DFT results

rhombohedral V<sub>2</sub>TiC<sub>2</sub> in R-3m, no. 166 was studied in TPSS, where its formation energy equals -0.73 eV/atom.